First-principles data

N12 gives BeOsPb in I4mm a volume of 15.6 Å³/atom.
optB86b-vdW gives CsF6Os in R-3m (same cell size and shape as FrOsF6) a largest spin moment on one atom of 2.175 μB.